First-principles data

Formula	Symmetry	System	Theory	Remark	Result
Nb5Ta4Ti (101) surface	#123	9.6 Å film	HSEsol+SOC	doubtful	electronic DOS in a window of about ±0.2 eV centered on the Fermi energy 0.871 states/eV per atom
AuFe2Pd8	-	(001)-oriented slab, about 12 Å thick (on the ordered crystal's own axes)	HSE	doubtful: the cells may be in different spin or electronic states, so their differences needn't come from the stated change	electronic DOS in a window of about ±0.2 eV centered on the Fermi energy 0.344 states/eV per atom; spin polarisation near the Fermi level -43.17 %; highest spin magnetic moment among all atomic sites 3.835 μB
Sc3Zr	#123	-	r²SCAN	-	electronic DOS in a window of about ±0.2 eV centered on the Fermi energy 1.477 states/eV per atom; average electron speed at the Fermi level 2.301 10⁵ m/s
TiNbGe	P4/nmm	(101) surface, 9.7 Å film	HISS	-	electronic DOS in a window of about ±0.2 eV centered on the Fermi energy 0.661 states/eV per atom
Sc6Zr2Ag	-	(10-10) film, about 15 Å thick (on the ordered crystal's own axes), with Y for the outermost Sc	r²SCAN	-	electronic DOS in a window of about ±0.2 eV centered on the Fermi energy 1.272 states/eV per atom
CuNb2 (101) surface	#140	5.7 Å film	v2-sregTM	-	electronic DOS in a window of about ±0.2 eV centered on the Fermi energy 1.199 states/eV per atom
AuNiPt4	#123	-	HSE	-	electronic DOS in a window of about ±0.2 eV centered on the Fermi energy 0.471 states/eV per atom; highest spin magnetic moment among all atomic sites 1.319 μB
AgHf3Mn2	#123	-	GGA-PBEsol	-	electronic DOS in a window of about ±0.2 eV centered on the Fermi energy 0.811 states/eV per atom
CaLa2O2 (101) surface	#139	12.0 Å film	SCAN+rVV10	-	electronic DOS in a window of about ±0.2 eV centered on the Fermi energy 0.809 states/eV per atom
Ta2NbMo3	P4/mmm	-	HSE	-	electronic DOS in a window of about ±0.2 eV centered on the Fermi energy 0.600 states/eV per atom
InS2Se2Ta2 (100) surface	#44	5.1 Å film	r²SCAN	-	electronic DOS in a window of about ±0.2 eV centered on the Fermi energy 0.307 states/eV per atom
CuGaMn (10-10) surface	#189	20.1 Å film	mBEEF	-	electronic DOS in a window of about ±0.2 eV centered on the Fermi energy 0.490 states/eV per atom; spin polarisation near the Fermi level -35.69 %; highest spin magnetic moment among all atomic sites 4.033 μB
AlFeIrNb	#216	-	r²SCAN	-	electronic DOS in a window of about ±0.2 eV centered on the Fermi energy 0.366 states/eV per atom; average electron speed at the Fermi level 3.365 10⁵ m/s; spin polarisation near the Fermi level 80.34 %; highest spin magnetic moment among all atomic sites 1.395 μB
NiPt2Si4 (11-20) surface	#166	9.4 Å film	HISS	-	electronic DOS in a window of about ±0.2 eV centered on the Fermi energy 0.283 states/eV per atom
Al3Ti2Zn (100) surface	#65	5.8 Å film	GGA-PBEsol	-	electronic DOS in a window of about ±0.2 eV centered on the Fermi energy 0.809 states/eV per atom
NiP2Y (100) surface	#119	7.5 Å film	DFT-LDA	-	electronic DOS in a window of about ±0.2 eV centered on the Fermi energy 0.562 states/eV per atom
SrTl3 (111) surface	#221	8.4 Å film	HSE	-	electronic DOS in a window of about ±0.2 eV centered on the Fermi energy 0.644 states/eV per atom
Co2Sc3Zr2	#12	-	BEEF-vdW	-	electronic DOS in a window of about ±0.2 eV centered on the Fermi energy 1.096 states/eV per atom
C2HfTa2 (010) surface	#71	8.6 Å film	vdW-DF3-opt1	-	electronic DOS in a window of about ±0.2 eV centered on the Fermi energy 0.371 states/eV per atom
Ag3Au2Mg2 (100) surface	#12	13.2 Å film	DFT-LDA	-	electronic DOS in a window of about ±0.2 eV centered on the Fermi energy 0.277 states/eV per atom
CuLa2Si2Zn	#187	-	GGA-PBEsol	-	electronic DOS in a window of about ±0.2 eV centered on the Fermi energy 0.889 states/eV per atom; Hill shear modulus 46.09 GPa; Young's modulus E in the Hill approximation 117.0 GPa; C11 161.1 GPa; C12 50.49 GPa; C13 61.23 GPa
kullerudite (NiSe2)	-	(100) facet, 4.8 Å film	GGA-PBEsol	-	electronic DOS in a window of about ±0.2 eV centered on the Fermi energy 0.968 states/eV per atom
Bi2GaIn6 (001) surface	#12	7.9 Å film	DFT-LDA	-	electronic DOS in a window of about ±0.2 eV centered on the Fermi energy 0.430 states/eV per atom
Fe2RhTi	-	(110)-oriented slab, about 8 Å thick, with Os for the outermost Fe	DFT-LDA	-	electronic DOS in a window of about ±0.2 eV centered on the Fermi energy 1.032 states/eV per atom; spin polarisation near the Fermi level -9.50 %; highest spin magnetic moment among all atomic sites 2.484 μB
Ba2PdSn6 (10-10) surface	#164	17.8 Å film	r²SCAN	-	electronic DOS in a window of about ±0.2 eV centered on the Fermi energy 0.325 states/eV per atom
Au2PdTi (100) surface	#59	9.4 Å film	DFT-LDA	-	electronic DOS in a window of about ±0.2 eV centered on the Fermi energy 0.799 states/eV per atom
Ti2Ta4Nb	P-1	(010) surface, 6.1 Å film	GGA-PBEsol	-	electronic DOS in a window of about ±0.2 eV centered on the Fermi energy 1.421 states/eV per atom
Co2NiSi3	-	(11-20)-oriented slab, about 8 Å thick ({110} on the underlying cubic axes)	r²SCAN-L	-	electronic DOS in a window of about ±0.2 eV centered on the Fermi energy 0.674 states/eV per atom
HfMoNiTi (110) surface	#99	11.2 Å film	r²SCAN	-	electronic DOS in a window of about ±0.2 eV centered on the Fermi energy 1.062 states/eV per atom
HfZrTiTe6	Cm	sheet, 2 layers	rev-vdW-DF2	-	electronic DOS in a window of about ±0.2 eV centered on the Fermi energy 0.351 states/eV per atom
Ga2Mg	-	(0001)-oriented slab, about 10 Å thick, with Sn for the outermost Ga	GGA-PBEsol	-	electronic DOS in a window of about ±0.2 eV centered on the Fermi energy 0.402 states/eV per atom
AuV8 (110) surface	#139	6.3 Å film	HISS	-	electronic DOS in a window of about ±0.2 eV centered on the Fermi energy 0.749 states/eV per atom